Calculated properties

| Crystal | Symmetry | System | Theory | Remark | Result |
|---|---|---|---|---|---|
| amorphous phase of In-Ga-Zn-O with 10:1:1 cation stoichiometry | - | In atom (bonded to 6 O; to 5 O without the defect; 2.69 Å from the defect) at interstitial H (charge -1; as a hydroxyl; nearest metals In at 2.5 Å, In at 2.6 Å, In at 2.7 Å, In at 2.7 Å and In at 3.0 Å) | DFT (r2SCAN) | such values missed their lab check, which had only other elements; a learned potential made the glass; it may ionize in a larger cell; metals trap two of the electrons, and in HSE06 such forms are almost never as stable as charge +1; includes a lasting rearrangement of the glass | quadrupole coupling C_Q of ¹¹⁵In 231 MHz; field-gradient asymmetry η 0.65 |
| Al₇BN₈ | Cm | substitutional Ba on the Al site, chemically ordered alloy, 4b site, 4 N neighbors, mean bond length 1.90 Å | DD-RSH-CAM | a lower state may be missing; this method missed its lab check | transition level above valence band (0/-1) 2.10 eV; transition level below conduction band (0/-1) 3.79 eV |
| gallium zinc oxide (amorphous, 1 Ga per 1 Zn) | - | hydroxyl's O at interstitial H (charge -1; with two electrons trapped on metals) | HSE06 on r2SCAN geometries | such values missed their lab check; a learned potential made the glass; some sites may ionize in a larger cell; most sites include a lasting rearrangement of the glass | size of the quadrupole coupling C_Q of ¹⁷O (mean over the 6 sites where it's bonded to 2 Zn) 6.09 MHz; size of the quadrupole coupling C_Q of ¹⁷O (mean over the 6 sites where it's bonded to 3 Zn) 4.23 MHz |
| amorphous phase of In-Ga-Zn-O with 3:2:1 cation stoichiometry | - | O atom (bonded to 1 In, 1 Ga and 1 Zn at 1.86 to 2.04 Å), sample 5, generated by quenching, no defect introduced | LAK on r2SCAN geometries | such values missed their lab check; a learned potential made the glass | quadrupole coupling C_Q of ¹⁷O 3.61 MHz |
| Co | Fm3̄m | Ti_Co + C_i defect complex, 108-site supercell, pair separation 3.05 Å, 3 common host neighbors, C coordinated by 6 Co | RPBE on rescaled r2SCAN geometries | not checked against measurements | binding energy (positive if they attract) 0.127 eV |
| HfO2/SiO2 on Si(001) | - | interstitial O (charge 0; 3.5 Å into the Si from the Si/SiO2 interface at the channel's upper face; nearest its centre are O at 0.0 Å, Si at 1.6 Å and Si at 1.6 Å) in a stack | PBEsol on HSE06 geometries | atoms' shifts narrowly missed their lab check; one small model of the interface | initial-state Si 2p binding-energy shift caused by the defect (mean over 2 atoms 1.6 Å from the defect's centre) 0.20 eV; initial-state Si 2p binding-energy shift caused by the defect (one atom 3.0 Å from the defect's centre, the lower in value of 2 sorts there) -0.23 eV; initial-state Si 2p binding-energy shift caused by the defect (one atom 3.0 Å from the defect's centre, the higher in value of 2 sorts there) -0.11 eV; initial-state Si 2p binding-energy shift caused by the defect (one atom 3.1 Å from the defect's centre) -0.14 eV; initial-state Si 2p binding-energy shift caused by the defect (mean over 2 atoms 3.2 Å from the defect's centre) -0.16 eV; initial-state Si 2p binding-energy shift caused by the defect (one atom 3.3 Å from the defect's centre) -0.15 eV |
| 4H-SiC | P6₃mc | H at an interstitial site paired with substitutional vanadium on the Si site, 4H polytype, charge -2, spin 1, on the quasi-cubic site of Si, about Cs symmetry, nucleus: Si with 4 C at 1.83 to 1.90 Å, 3.16 Å from the atom with the most spin, mean of 3 alike | hybrid DFT (HSE06) | - | net spin on the atom (in its Voronoi cell) 0.007 electrons; net s spin on the atom (in its PAW sphere) 0.003 electrons; net p spin on the atom (in its PAW sphere) 0.003 electrons |
| rhodium interstitial in amorphous Al₃O₃N | - | charge state q = +2, electron chemical potential at midgap, average over the cells' most stable sites | PBEsol on r2SCAN geometries | not checked against measurements; a learned potential made the glass | solution energy (against bulk Rh) 3.55 eV; solution energy (against a free Rh atom) -3.13 eV |
| hydroxylated α-Al₂O₃(0001) surface with 15.3 bridging OH groups per nm² | - | band of the rock of CH2 bonded to two C (the higher in wavenumber of 2 such; one mode per cell) at the reacting site after the step Ru(chd)(CO)3 → Ru(chd)(CO)2* + CO (chd = 1,3-cyclohexadiene), cell area 1.4 nm² | rev-vdW-DF2 | not checked against measurements; the product may have lower forms | infrared intensity (per cell, field normal to the surface) 1.4 km/mol |
| alpha-GaN | - | N interstitial paired with substitutional Mn on the Ga site, charge +1, spin 2, about Cs symmetry, nucleus: N with 1 N at 1.27 Å, 1 Mn at 1.83 Å and 1 Ga at 1.89 Å, part of the defect, 1.83 Å from the atom with the most spin | hybrid DFT (HSE06) | a state with opposed spins is lower; not HSE06's ground state | isotropic ¹⁴N hyperfine coupling a 4.07 MHz; axial ¹⁴N hyperfine coupling b (A∥ = a + 2b) 6.26 MHz; quadrupole coupling eQVzz/h of ¹⁴N -1.46 MHz; field-gradient asymmetry η 0.46; net spin on the atom (in its Voronoi cell) 0.360 electrons; net s spin on the atom (in its PAW sphere) 0.009 electrons |
| stepped Mo(110) with a single Mo adatom and a close-packed step having Co at every second edge position | - | - | RPBE | the same calculation in r2SCAN+rVV10 missed its lab check on barriers; the added element's arrangement is assumed | barrier for descending the step by a hop, from its upper edge 0.915 eV; Ehrlich-Schwoebel barrier by a hop (descent saddle less terrace saddle) 0.781 eV |
| the reactant complex of the gas-phase ligand exchange W((CH3)3CN)2(N(CH3)2)2 + AlH3 → WH((CH3)3CN)2(N(CH3)2) + AlH2(N(CH3)2) | - | singlet | ωB97X-D3(BJ) | - | entropy at 298 K and 1 bar relative to the separated reactants -188.6 J/(mol K); W-Al distance (additional bond between the two reactants) 2.86 Å; W-Al Mayer bond order (additional bond between the two reactants) 0.22; N-Al distance (additional bond between the two reactants) 1.89 Å; N-Al Mayer bond order (additional bond between the two reactants) 0.76; total Hirshfeld charge on the first reactant's atoms 0.21 e |
| reactant complex of the gas-phase ligand exchange SiH(N(CH3)2)3 + BH3 → SiH2(N(CH3)2)2 + BH2N(CH3)2 | - | multiplicity = 1 | PBE0-D3(BJ)//ωB97X-D3(BJ) | not checked against measurements | enthalpy at 298 K relative to the separated reactants -130.7 kJ/mol |
| indium gallium oxide (amorphous, 1 In per 2 Ga) | - | O atom (bonded to 2 In and 1 Ga; 3.56 Å from the defect) at an O vacancy (charge 0; the missing O was bonded to 2 In and 1 Ga; nearest metals In at 1.8 Å, Ga at 1.8 Å, In at 2.5 Å, Ga at 3.6 Å and Ga at 3.6 Å) | HSE06 on r2SCAN geometries | such values missed their lab check; a learned potential made the glass | quadrupole coupling C_Q of ¹⁷O 5.59 MHz |
| Cl/Si₀.₅Ge₀.₅(100)-(2×1) at a coverage of one Cl on each dimer atom | - | etch step (*Ge)GeCl3 → *GeCl + GeCl2(g) (GeCl2 leaving; once the site has reacted with 2 HCl), reactive Ge, pre-reaction bond lengths Cl 2.15, Cl 2.15, Cl 2.16, Ge 2.49 Å, 2.15 Å and 2.49 Å bonds broken, 1.22 nm² supercell | r2SCAN+rVV10 | not checked against measurements; includes the strain of a crowded layer; may include the relief of strain in an etched pit; one random arrangement of the alloy | reaction energy (to the adsorbed products, before desorption) 0.16 eV |
| Be on Ru's site in amorphous Ru70Ta30 | - | mean over sites | DFT (r2SCAN) | a learned potential made the glass | magnetic moment of Be 0 μB; distance from Be to its nearest atom 2.34 Å |
| α-cristobalite SiO2(101) with 4.9 single silanols per nm² | - | reaction Mg-O-H* + LaCp3 → Mg-O-La(C5H5)2* + CpH (next cycle's ligand exchange; following O-H* + MgCp2 → O-Mg(C5H5)* + CpH and then O-Mg(C5H5)* + H2O → O-Mg(OH)* + CpH; the grafted Mg is bonded to two O and one OH of the surface), 1.63 nm² cell | r2SCAN+rVV10 | the reference surface relaxed to a lower form; the starting fragment isn't quite the equation's | H-C distance at the transition state (a bond that the reaction forms) 1.34 Å; La-O distance at the transition state (a bond that the reaction forms) 2.71 Å; O-H distance at the transition state (a bond that the reaction breaks) 1.31 Å; La-C distance at the transition state (a bond that the reaction breaks, shortest of 5) 2.96 Å; La-C distance at the transition state (a bond that the reaction breaks, longest of 5) 3.19 Å; lower bound on the transition state's imaginary frequency 967 cm-1 |
| gaseous CCl3I | - | name: trichloroiodomethane | ωB97M-V//ωB97X-D3(BJ) | - | I 5p share of the extra electron's orbital in the relaxed anion 62 %; C 2p share of the extra electron's orbital in the relaxed anion 15 %; Cl 3p share of the extra electron's orbital in the relaxed anion 10 %; C 2s share of the extra electron's orbital in the relaxed anion 9 % |
| rutile SnO₂ | P4₂/mnm | substitutional Zn on the Sn site paired with substitutional F on the O site, charge 0, spin 1/2, about Cs symmetry, nucleus: Sn with 6 O at 2.01 to 2.14 Å, 2.14 Å from the atom with the most spin | r2SCAN on HSE06 geometries | the isotropic part lacks core polarization | isotropic ¹¹⁹Sn hyperfine coupling a 153 MHz; axial ¹¹⁹Sn hyperfine coupling b (A∥ = a + 2b) 5.41 MHz |
| P monomer on Re(0001) | - | - | DFT (PBEsol) | not checked against measurements | adsorption energy from the free atom (negative if bound) -5.711 eV |
| amorphous In₂O₃ | - | In atom (bonded to 5 O; 3.61 Å from the defect) at an O vacancy (charge 0; the missing O was bonded to 4 In; nearest metals In at 1.9 Å, In at 2.0 Å, In at 2.4 Å, In at 2.5 Å and In at 3.6 Å) | DFT (r2SCAN) | not checked against measurements; a learned potential made the glass; it may ionize in a larger cell; with the core hole its sign may differ | initial-state In 1s binding-energy shift (relative to its element's mean in the defect-free film) -0.05 eV; initial-state In 1s binding-energy shift (relative to the same atom without the defect) 0.01 eV |
| amorphous InGaZnO₄ surface at a coverage of 6.9 OH per nm² | - | Al atom (in C3H7AlO; bonded to O, and to 3 O of the surface) of the adsorbed product of the step O-H* + O-AlMe(OiPr)* → (O)2Al(OiPr)* + CH4 (earlier: AlMe2(OiPr) monomer binds at O-H and loses Me as CH4), coverage 0.86 × 10¹⁴ cm⁻² | HSE06 ΔSCF on r2SCAN+rVV10 geometries | its lab check passed, but had no case like this; one small patch, and a learned potential made the glass; the surface is metastable, as it has a lower form; its calibration, in a metal, may not carry over; the product may have lower forms | core-level Al 2p3/2 binding energy (from the vacuum level of the adsorbate-free surface, calibrated to one measured line) 78.98 eV |
| wurtzite Al₀.₆₇Sc₀.₃₃N co-doped with Ca (4.17% of cation sites) and Ti (4.17% of cation sites) | - | fully relaxed, one Al₂₈Sc₁₆Ti₂Ca₂N₄₈ SQS, lowest unconstrained polarization switching pathway found for 48 f.u. | HSE06 on r2SCAN+rVV10 geometries | - | theoretical band gap (at the transition state) 2.21 eV |
| wurtzite AlN | - | substitutional Be on the Al site, charge state 0, total spin 1/2, approximate point group C3v | r2SCAN on HSE06 geometries | - | net spin on all the Al atoms 0.00 electrons; net spin on all the Be atoms 0.00 electrons; net spin on all the N atoms 0.99 electrons |